DFT results

When LuSc3O6 in Ibca is calculated with r2SCAN meta-GGA, the calculated energy band gap is 4.40 eV.